Simulation summary

Formula	Space group	Method	Remark	Highest Γ-point phonon frequency [1/cm]
tetragonal Fe2CoGe	P4/mmm	MACE-MPA-0 (machine-learned potential)	without LO-TO splitting	272